Computed values

Within PET-OMAD-S (machine-learned potential), ordered W₀.₈Mo₀.₂ (Fmmm) (+0.8% [010] uniaxial strain) is found to have an energy relative to the unstrained cell of 0.946 meV/atom and a uniaxial stress, positive in tension of 2.408 GPa.
Within GGA-PBEsol, orthorhombic LaGaO₃ (Pnma) (ε_biax = +0.75% in the (001) plane) (remark: without LO-TO splitting) is found to have a highest zone-center phonon frequency of 670 cm-1.
Within HISS, IrNiSi₄ (P4/mmm) is found to have a density of states within about 0.2 eV of the Fermi level of 0.140 states/eV per atom.
Sc₅GaN₆ (Cm) was studied in PET-OMAD-S (machine-learned potential), where its volume equals 13.7 Å³/atom.
Within r²SCAN, kotulskite (PdTe) (P6₃/mmc) (-2.25% [0001] uniaxial strain) (remark: without LO-TO splitting) is found to have a highest zone-center phonon frequency of 188 cm-1.
InGaBi₂S₂ (Cm) was studied in r2SCAN+D3(BJ) (remark: without LO-TO splitting), where its highest zone-center phonon frequency equals 292 cm-1.
Within HSE, InAl₃N₂As₂ (P3m1) is found to have a formation energy of -0.42 eV/atom.
Within GGA-PBEsol, TaSbV₂O₁₀ (Amm2) is found to have a formation energy of -2.12 eV/atom.
Within MACE-MPA-0 (machine-learned potential), Heusler MnCo₂Si (Fm3̄m) (ε_biax = +4.5% in the (110) plane, all other strains zero) is found to have a lowest optical phonon at the zone centre (negative if imaginary) of 168.8 cm⁻¹.
Ge₄Sn₂SeTe₅ (P3m1) was studied in MACE-MPA-0 (machine-learned potential), where its shear modulus (Hill average) equals 12.83 GPa, its Young's modulus (Hill average) equals 33.47 GPa, its elastic constant C11 equals 65.16 GPa, its elastic constant C12 equals 20.00 GPa, its elastic constant C13 equals 20.28 GPa and its elastic constant C33 equals 27.76 GPa.
Ga₂AlSb₃ (F222) was studied in HSE, where its density of states within about 0.4 eV of the Fermi level equals 0.313 states/eV per atom.
Ca₂BiSb₂ (Immm) was studied in LDA, where its volume equals 28.7 Å³/atom.
Within r²SCAN, NaInCl₄ (I4̄) (remark: without LO-TO splitting) is found to have a highest zone-center phonon frequency of 322 cm-1.
Within r2SCAN+rVV10, RuRhInSn (F4̄3m) is found to have a formation energy of -0.27 eV/atom.
Cd₃Zn₂Se₂Te₃ (Imm2) (ε_biax = -2% in the (010) plane) was studied in HSE12+SOC, where its calculated smallest direct gap equals 1.507 eV, its energy relative to the unstrained cell equals 6.111 meV/atom and its mean in-plane stress, positive in tension equals -1.638 GPa.
Nb2TiSnS8 (P-1) was studied in vdW-DF-cx, where its density of states within about 0.4 eV of the Fermi level equals 0.431 states/eV per atom.